Q: What does PET-MAD-S 1.6 (machine-learned potential) give for monteponite (CdO)?
A: The modulus of rigidity (Hill average) is 55.05 GPa, the Hill-averaged Young's modulus is 147.0 GPa, the single-crystal elastic constant C11 is 221.6 GPa, the single-crystal elastic constant C12 is 111.6 GPa, the single-crystal elastic constant C44 is 55.08 GPa and the polycrystalline Poisson's ratio ν (Hill average) is 0.335.

Task: estimate the PBE result for CdHgSeTe in No. 156.
Answer: modulus of rigidity (Hill average) 13.02 GPa, Hill-averaged Young's modulus 35.07 GPa, single-crystal elastic constant C11 57.15 GPa, single-crystal elastic constant C12 32.44 GPa, single-crystal elastic constant C13 24.92 GPa and single-crystal elastic constant C33 65.42 GPa

Task: estimate the PBE+D3(BJ) result for ZrSnS₄ (zirconium tin sulfide) in No. 164.
Answer: modulus of rigidity (Hill average) 25.04 GPa, Hill-averaged Young's modulus 61.45 GPa, single-crystal elastic constant C11 132.4 GPa, single-crystal elastic constant C12 30.21 GPa and single-crystal elastic constant C13 10.62 GPa

Q: What does PET-OMat-S (machine-learned potential) give for SrHfZn₆Ge₃ (strontium hafnium zinc germanide) in No. 174?
A: The modulus of rigidity (Hill average) is 32.17 GPa, the Hill-averaged Young's modulus is 83.63 GPa, the single-crystal elastic constant C11 is 110.4 GPa, the single-crystal elastic constant C12 is 53.76 GPa, the single-crystal elastic constant C13 is 45.62 GPa and the single-crystal elastic constant C33 is 115.4 GPa.

Task: estimate the SevenNet-l3i5 (machine-learned potential) result for RuCoSi₂ (ruthenium cobalt silicide) in No. 4.
Answer: modulus of rigidity (Hill average) 68.94 GPa and Hill-averaged Young's modulus 184.8 GPa

Q: What does MACE-MPA-0 (machine-learned potential) give for Ga₄PbSi (gallium lead silicide) in No. 160?
A: The modulus of rigidity (Hill average) is 6.31 GPa, the Hill-averaged Young's modulus is 18.01 GPa, the single-crystal elastic constant C11 is 46.68 GPa, the single-crystal elastic constant C12 is 34.06 GPa, the single-crystal elastic constant C13 is 39.48 GPa and the single-crystal elastic constant C33 is 46.57 GPa.

Q: What does PET-MAD-S 1.6+D3(BJ) (machine-learned potential) give for Ga4TeSe2S in R3m?
A: The modulus of rigidity (Hill average) is 20.09 GPa, the Hill-averaged Young's modulus is 49.91 GPa, the single-crystal elastic constant C11 is 94.62 GPa, the single-crystal elastic constant C12 is 24.44 GPa, the single-crystal elastic constant C13 is 10.97 GPa and the single-crystal elastic constant C33 is 39.20 GPa.

Q: What does MACE-MPA-0 (machine-learned potential) give for NbMoCSi in No. 156?
A: The modulus of rigidity (Hill average) is 66.50 GPa, the Hill-averaged Young's modulus is 180.6 GPa, the single-crystal elastic constant C11 is 300.1 GPa, the single-crystal elastic constant C12 is 162.8 GPa, the single-crystal elastic constant C13 is 180.8 GPa and the single-crystal elastic constant C33 is 261.0 GPa.

Q: What does PET-OMAD-S (machine-learned potential) give for YSc₃Al₃N₇ (yttrium scandium aluminum nitride) in No. 160?
A: The modulus of rigidity (Hill average) is 147.4 GPa, the Hill-averaged Young's modulus is 358.2 GPa, the single-crystal elastic constant C11 is 424.8 GPa, the single-crystal elastic constant C12 is 120.0 GPa, the single-crystal elastic constant C13 is 78.52 GPa and the single-crystal elastic constant C33 is 479.4 GPa.

Task: estimate the PET-OMat-S (machine-learned potential) result for Cd₃ZnS₃Se in No. 46.
Answer: modulus of rigidity (Hill average) 20.13 GPa, Hill-averaged Young's modulus 53.66 GPa, max. Γ phonon freq. (computed cell) 279.7 cm-1 and ΔE relative to the R3m configuration 1.027 meV/atom

Task: estimate the MACE-MPA-0 (machine-learned potential) result for CaGa₂Si₂O₈ in No. 165.
Answer: modulus of rigidity (Hill average) 40.51 GPa, Hill-averaged Young's modulus 105.7 GPa, single-crystal elastic constant C11 162.2 GPa, single-crystal elastic constant C12 73.53 GPa, single-crystal elastic constant C13 50.13 GPa and single-crystal elastic constant C33 143.4 GPa

Task: estimate the MACE-MPA-0 (machine-learned potential) result for BaPbGe₂O₆ in No. 123.
Answer: modulus of rigidity (Hill average) 89.34 GPa, Hill-averaged Young's modulus 226.3 GPa, single-crystal elastic constant C11 317.1 GPa, single-crystal elastic constant C12 44.82 GPa, single-crystal elastic constant C13 125.3 GPa and single-crystal elastic constant C33 228.6 GPa

Q: What does r²SCAN give for NaMgF3 in Pnma?
A: The modulus of rigidity (Hill average) is 46.87 GPa, the Hill-averaged Young's modulus is 117.1 GPa, the polycrystalline Poisson's ratio ν (Hill average) is 0.249, the speed of sound (longitudinal, polycrystalline) is 6.713 km s⁻¹ and the polycrystalline transverse sound velocity is 3.878 km s⁻¹.
Measurements on it find a shear modulus of 46.7 GPa (perovskite, 298 K, Voigt-Reuss-Hill average).

Q: What does PET-OMAD-S (machine-learned potential) give for Sn₂GeC in No. 156?
A: The modulus of rigidity (Hill average) is 31.47 GPa, the Hill-averaged Young's modulus is 82.51 GPa, the single-crystal elastic constant C11 is 103.4 GPa, the single-crystal elastic constant C12 is 50.02 GPa, the single-crystal elastic constant C13 is 51.80 GPa and the single-crystal elastic constant C33 is 150.2 GPa.

Q: What does MACE-MPA-0+D3(BJ) (machine-learned potential) give for Cd₂SnGeO₆ in No. 146?
A: The modulus of rigidity (Hill average) is 77.15 GPa, the Hill-averaged Young's modulus is 200.0 GPa, the single-crystal elastic constant C11 is 317.0 GPa, the single-crystal elastic constant C12 is 143.8 GPa, the single-crystal elastic constant C13 is 100.9 GPa and the single-crystal elastic constant C33 is 200.3 GPa.

Task: estimate the SevenNet-l3i5 (machine-learned potential) result for intermetallic EuCoPdAl₉ in No. 187.
Answer: modulus of rigidity (Hill average) 24.31 GPa, Hill-averaged Young's modulus 66.48 GPa, single-crystal elastic constant C11 123.3 GPa, single-crystal elastic constant C12 83.91 GPa, single-crystal elastic constant C13 62.11 GPa and single-crystal elastic constant C33 101.6 GPa

Task: estimate the SevenNet-0 (machine-learned potential) result for InGaAlN₃ (indium gallium aluminum nitride) in No. 8.
Answer: modulus of rigidity (Hill average) 81.56 GPa, Hill-averaged Young's modulus 209.9 GPa, polycrystalline Poisson's ratio ν (Hill average) 0.287, empirical Vickers hardness estimate 12.31 GPa, speed of sound (longitudinal, polycrystalline) 7.002 km s⁻¹ and polycrystalline transverse sound velocity 3.830 km s⁻¹

Task: estimate the PET-OMAD-S (machine-learned potential) result for intermetallic Zn₅Ga₃ in No. 166.
Answer: modulus of rigidity (Hill average) 18.98 GPa, Hill-averaged Young's modulus 52.30 GPa, polycrystalline Poisson's ratio ν (Hill average) 0.378, speed of sound (longitudinal, polycrystalline) 3.681 km s⁻¹, polycrystalline transverse sound velocity 1.630 km s⁻¹ and Debye temperature ΘD from the average sound velocity 219.3 K

Task: estimate the PBEsol result for antifluorite Cu₂S.
Answer: modulus of rigidity (Hill average) 24.54 GPa, Hill-averaged Young's modulus 68.63 GPa, single-crystal elastic constant C44 36.70 GPa, polycrystalline transverse sound velocity 1.953 km s⁻¹ and Debye temperature ΘD from the average sound velocity 275.1 K
As measured, it has a Debye temperature of 145 K (superionic cubic).

Q: What does PET-OMat-S (machine-learned potential) give for SnWO₅ (tin tungsten oxide) in No. 6?
A: The modulus of rigidity (Hill average) is 63.25 GPa and the Hill-averaged Young's modulus is 160.7 GPa.

Q: What does PET-OMat-S (machine-learned potential) give for MnVAs2 in P-3m1?
A: The modulus of rigidity (Hill average) is 56.63 GPa, the Hill-averaged Young's modulus is 143.6 GPa, the single-crystal elastic constant C11 is 132.6 GPa, the single-crystal elastic constant C12 is 61.09 GPa, the single-crystal elastic constant C13 is 102.5 GPa and the single-crystal elastic constant C33 is 191.1 GPa.

Task: estimate the SevenNet-l3i5+D3(BJ) (machine-learned potential) result for ordered SnS₀.₇₅Se₁.₂₅ in No. 8.
Answer: modulus of rigidity (Hill average) 16.34 GPa, Hill-averaged Young's modulus 41.57 GPa and polycrystalline Poisson's ratio ν (Hill average) 0.272

Q: What does MACE-MPA-0 (machine-learned potential) give for TiInO3 in R3c?
A: The modulus of rigidity (Hill average) is 50.49 GPa, the Hill-averaged Young's modulus is 136.8 GPa, the single-crystal elastic constant C11 is 251.8 GPa, the single-crystal elastic constant C12 is 152.8 GPa, the single-crystal elastic constant C13 is 113.1 GPa and the single-crystal elastic constant C33 is 183.1 GPa.

Q: What does PET-OMAD-S+D3(BJ) (machine-learned potential) give for BiInSe₂Te in No. 160?
A: The modulus of rigidity (Hill average) is 17.07 GPa, the Hill-averaged Young's modulus is 45.93 GPa, the single-crystal elastic constant C11 is 76.60 GPa, the single-crystal elastic constant C12 is 40.43 GPa, the single-crystal elastic constant C13 is 37.81 GPa and the single-crystal elastic constant C33 is 62.29 GPa.

Task: estimate the GFN1-xTB (tight binding) result for cubic AlP.
Answer: modulus of rigidity (Hill average) 38.02 GPa, Hill-averaged Young's modulus 96.62 GPa, single-crystal elastic constant C11 103.5 GPa, single-crystal elastic constant C12 53.51 GPa, single-crystal elastic constant C44 50.39 GPa and polycrystalline Poisson's ratio ν (Hill average) 0.271

Task: estimate the SevenNet-l3i5+D3(BJ) (machine-learned potential) result for Sb₂S₃ in No. 166.
Answer: modulus of rigidity (Hill average) 21.56 GPa, Hill-averaged Young's modulus 56.57 GPa, single-crystal elastic constant C11 89.73 GPa, single-crystal elastic constant C12 39.76 GPa, single-crystal elastic constant C13 38.18 GPa and single-crystal elastic constant C33 55.05 GPa

Q: What does MACE-MPA-0 (machine-learned potential) give for NbMoN₂ (niobium molybdenum nitride) in No. 25?
A: The modulus of rigidity (Hill average) is 154.4 GPa, the Hill-averaged Young's modulus is 409.7 GPa, the polycrystalline Poisson's ratio ν (Hill average) is 0.326, the speed of sound (longitudinal, polycrystalline) is 8.343 km s⁻¹, the polycrystalline transverse sound velocity is 4.237 km s⁻¹ and the Debye temperature ΘD from the average sound velocity is 646.4 K.

Q: What does SevenNet-l3i5 (machine-learned potential) give for CrSeO₄ in No. 15?
A: The modulus of rigidity (Hill average) is 12.52 GPa and the Hill-averaged Young's modulus is 28.97 GPa.

Task: estimate the PET-OMat-S (machine-learned potential) result for intermetallic AgAuPd₂In₈ in No. 89.
Answer: modulus of rigidity (Hill average) 13.68 GPa, Hill-averaged Young's modulus 38.07 GPa, single-crystal elastic constant C11 79.83 GPa, single-crystal elastic constant C12 53.56 GPa, single-crystal elastic constant C13 45.98 GPa and single-crystal elastic constant C33 76.74 GPa

Task: estimate the EAM (force field) result for intermetallic CoPtNi₂ in No. 12.
Answer: modulus of rigidity (Hill average) 64.38 GPa, Hill-averaged Young's modulus 174.4 GPa, polycrystalline Poisson's ratio ν (Hill average) 0.355, speed of sound (longitudinal, polycrystalline) 4.640 km s⁻¹, polycrystalline transverse sound velocity 2.203 km s⁻¹ and Debye temperature ΘD from the average sound velocity 325.7 K

Q: What does PET-MAD-S 1.6 (machine-learned potential) give for ScV₂N₂I in No. 187?
A: The modulus of rigidity (Hill average) is 70.33 GPa, the Hill-averaged Young's modulus is 180.6 GPa, the single-crystal elastic constant C11 is 233.9 GPa, the single-crystal elastic constant C12 is 85.87 GPa, the single-crystal elastic constant C13 is 66.45 GPa and the single-crystal elastic constant C33 is 365.7 GPa.

Q: What does PET-OMat-S (machine-learned potential) give for TaSi₄C₅ in No. 156?
A: The modulus of rigidity (Hill average) is 120.7 GPa, the Hill-averaged Young's modulus is 301.0 GPa, the single-crystal elastic constant C11 is 400.7 GPa, the single-crystal elastic constant C12 is 83.52 GPa, the single-crystal elastic constant C13 is 95.74 GPa and the single-crystal elastic constant C33 is 436.5 GPa.